Simulation summary

Task: estimate the PET-OMat-S (machine-learned potential) result for NiPtGe (No. 129).
Answer: atomic volume 13.9 Å³ per atom

Task: estimate the LDA result for Al4PdNiMn2 (No. 47) (SL with (m, n) = (1, 1)).
Answer: D(E) averaged from about 0.4 eV below to about 0.4 eV above E_F 0.612 states/eV per atom, DOS spin polarization near E_F -43.53 % and maximum local spin moment 1.955 μ_B

Q: What does PBEsol give for Cr2V (No. 227)?
A: The D(E) averaged from about 0.4 eV below to about 0.4 eV above E_F is 1.245 states/eV per atom.

Task: estimate the vdW-DF result for eta-diiron carbide.
Answer: D(E) averaged from about 0.4 eV below to about 0.4 eV above E_F 0.817 states/eV per atom, DOS spin polarization near E_F -52.99 % and maximum local spin moment 1.591 μ_B

Task: estimate the SevenNet-l3i5 (machine-learned potential) result for Si4N4SO (No. 8).
Answer: heat of formation -1.28 eV/atom

Task: estimate the r2SCAN result for MgMo3 (No. 223).
Answer: atomic volume 15.8 Å³ per atom

Task: estimate the MACE-MPA-0 (machine-learned potential) result for Ta8MnFeP2 (P422) (1 + 1 superlattice).
Answer: incompressibility 269 GPa

Task: estimate the r2SCAN+D3(BJ) result for a sheet of WSTe (two layers, parallel, S over Te).
Answer: unit-cell parameter a 3.346 Å, average nearest-neighbor distance 2.522 Å, z_max − z_min of the atomic positions 10.61 Å and spacing d between monolayer centers in the bilayer 7.241 Å

Q: What does PBEsol give for Zn2Cs2AsP (No. 164) (SL with (m, n) = (2, 2)) (remark: doubtful: the gap is so narrow that the bands may be inverted)?
A: The hole effective mass (harmonic mean over directions) is 0.125 m0.

Q: What does WC give for Pt6CoFe (No. 225) (SL with (m, n) = (1, 1))?
A: The D(E) averaged from about 0.4 eV below to about 0.4 eV above E_F is 1.189 states/eV per atom, the DOS spin polarization near E_F is -41.55 % and the maximum local spin moment is 3.248 μ_B.

Task: estimate the HSE06 result for CoPt2W (No. 40) (remark: doubtful: it includes the strain energy of another functional's geometry).
Answer: heat of formation -0.20 eV/atom

Q: What does PBEsol give for LaVN2 (P4/mmm)?
A: The atomic volume is 13.2 Å³ per atom.

Q: What does PBEsol give for Pt3Ni3Cu2Rh2Ta2 (No. 160) (SL with (m, n) = (1, 1))?
A: The atomic volume is 13.7 Å³ per atom.

Q: What does r2SCAN give for PtSnO (Pca21)?
A: The atomic volume is 16.2 Å³ per atom.

Q: What does PBEsol+D3 give for ZnMgC (No. 216) (SL with (m, n) = (1, 1))?
A: The hole effective mass (harmonic mean over directions) is 0.197 m0, the Voigt–Reuss–Hill shear modulus is 91.59 GPa, the Young's modulus (Voigt–Reuss–Hill average) is 223.5 GPa, the ω_max(Γ) of the simulation cell is 442.1 cm⁻¹, the polycrystalline Poisson's ratio ν (Hill average) is 0.220 and the polycrystalline longitudinal sound velocity is 7.346 km/s.

Q: What does r2SCAN give for TiCd (P4/nmm)?
A: The D(E) averaged from about 0.4 eV below to about 0.4 eV above E_F is 0.653 states/eV per atom.

Q: What does HSE06 give for Zn2SeS (P4/mmm) (1 + 1 superlattice)?
A: The atomic volume is 17.7 Å³ per atom.

Q: What does PBEsol give for Ga4Se4TeS (No. 44) (SL with (m, n) = (1, 1))?
A: The heat of formation is -0.52 eV/atom.

Task: estimate the r2SCAN result for Cu6PtPdMg4 (No. 166) (SL with (m, n) = (1, 1)).
Answer: atomic volume 14.7 Å³ per atom

Q: What does LDA give for GaHf2B (No. 160) (remark: doubtful: it includes the strain energy of another functional's geometry)?
A: The heat of formation is -0.40 eV/atom.

Task: estimate the PET-OMat-S (machine-learned potential) result for Ir3Ge2 (No. 164).
Answer: C44 89.12 GPa, ω_max(Γ) of the simulation cell 249.7 cm⁻¹, polycrystalline Poisson's ratio ν (Hill average) 0.352, polycrystalline longitudinal sound velocity 4.393 km/s, polycrystalline shear wave velocity 2.099 km/s and θ_D from elastic constants 280.6 K

Q: What does HISS give for VNbC2 (No. 47) (SL with (m, n) = (3, 3))?
A: The D(E) averaged from about 0.4 eV below to about 0.4 eV above E_F is 0.351 states/eV per atom.

Task: estimate the PET-OMAD-S (machine-learned potential) result for Cs3RbK2BiAs (P3m1) (2 + 2 superlattice).
Answer: atomic volume 45.9 Å³ per atom

Q: What does r2SCAN+D3(BJ) give for a 2D form of ZnPbSeTe (parallel bilayer, Se-on-Zn stacking) (remark: doubtful)?
A: The EA is 4.28 eV.